{"formula": "WTe3", "sg": "Cmcm", "case": "+3.6% shear strain between [001] and [100]", "xc": "r2SCAN+rVV10", "electronic density of states near the Fermi level (within about 0.2 eV) [states/eV per atom]": 0.367, "energy difference ΔE with respect to the unstrained lattice [meV atom⁻¹]": 6.406, "shear stress [GPa]": 2.207}
{"formula": "tetragonal Pt5Zn", "sg": "P4/mmm", "xc": "vdW-DF-cx", "electronic density of states near the Fermi level (within about 0.2 eV) [states/eV per atom]": 1.259, "Voigt–Reuss–Hill shear modulus [GPa]": 61.39, "Young's modulus E in the Hill approximation [GPa]": 170.0, "c11 [GPa]": 380.5, "c12 [GPa]": 147.2, "c13 [GPa]": 212.2}
{"formula": "cubic Ni3Ga", "sg": "Fm-3m", "xc": "DFT (LDA)", "electronic density of states near the Fermi level (within about 0.2 eV) [states/eV per atom]": 0.729, "Fermi-surface average of v_F [10⁵ m/s]": 3.219}
{"formula": "tetragonal CaLaFe4Si4", "sg": "P4/mmm", "case": "in the CaLaFe4Ge4 lattice", "xc": "PBEsol+SOC", "electronic density of states near the Fermi level (within about 0.2 eV) [states/eV per atom]": 0.916}
{"formula": "V6Ga2C", "sg": "P4/mmm", "xc": "rSCAN", "electronic density of states near the Fermi level (within about 0.2 eV) [states/eV per atom]": 0.668}
{"formula": "MgSc3O", "sg": "Cmmm", "xc": "optB88-vdW", "electronic density of states near the Fermi level (within about 0.2 eV) [states/eV per atom]": 0.632}
{"formula": "rhombohedral Fe2Sb3", "sg": "R-3c", "xc": "DFT-r2SCAN", "electronic density of states near the Fermi level (within about 0.2 eV) [states/eV per atom]": 0.674, "near-E_F spin polarization [%]": -27.13, "largest local magnetic moment (spin contribution) [μ_B]": 2.457}
{"formula": "monoclinic WSnS4", "sg": "Cm", "case": "in the WSnSe4 lattice", "xc": "DFT-HSE06", "electronic density of states near the Fermi level (within about 0.2 eV) [states/eV per atom]": 0.189}
{"formula": "La2Ni2SnSiAs2", "sg": "P4mm", "xc": "DFT-r2SCAN", "electronic density of states near the Fermi level (within about 0.2 eV) [states/eV per atom]": 0.568}
{"formula": "trigonal Pt3RhCo6", "sg": "P3m1", "xc": "mTASK", "electronic density of states near the Fermi level (within about 0.2 eV) [states/eV per atom]": 0.712, "near-E_F spin polarization [%]": -55.61, "largest local magnetic moment (spin contribution) [μ_B]": 2.169}
{"formula": "orthorhombic ZrHf2S", "sg": "Cmcm", "xc": "vdW-DF-cx", "electronic density of states near the Fermi level (within about 0.2 eV) [states/eV per atom]": 0.571}
{"formula": "tetragonal USbBi", "sg": "P4/nmm", "case": "(100) biaxial strain, ε = +2.4%", "xc": "DFT-PBEsol", "electronic density of states near the Fermi level (within about 0.2 eV) [states/eV per atom]": 2.592, "near-E_F spin polarization [%]": 85.02, "largest local magnetic moment (spin contribution) [μ_B]": 1.956, "energy difference ΔE with respect to the unstrained lattice [meV atom⁻¹]": 7.444, "mean in-plane stress σ_∥ (positive = tensile) [GPa]": 2.013}
{"formula": "tetragonal BaPdSiGe2", "sg": "I4mm", "case": "(001) biaxial strain, ε = +0.75%", "xc": "DFT (LDA)", "electronic density of states near the Fermi level (within about 0.2 eV) [states/eV per atom]": 0.392}
{"formula": "HfSnS2Te2", "sg": "P-3m1", "case": "+2% biaxial strain in the (0001) plane", "xc": "r2SCAN-L", "electronic density of states near the Fermi level (within about 0.2 eV) [states/eV per atom]": 0.161}
{"formula": "trigonal TiMnCrO6", "sg": "P312", "case": "applied [0001]–[1-100] shear of +2.4%", "xc": "DFT-PBEsol", "remark": "not the ground state", "electronic density of states near the Fermi level (within about 0.2 eV) [states/eV per atom]": 0.429, "near-E_F spin polarization [%]": 99.89, "largest local magnetic moment (spin contribution) [μ_B]": 2.633, "energy difference ΔE with respect to the unstrained lattice [meV atom⁻¹]": 2.523, "shear stress [GPa]": 3.569}
{"formula": "trigonal SnGe4Pb", "sg": "P3m1", "xc": "WC", "electronic density of states near the Fermi level (within about 0.2 eV) [states/eV per atom]": 0.130}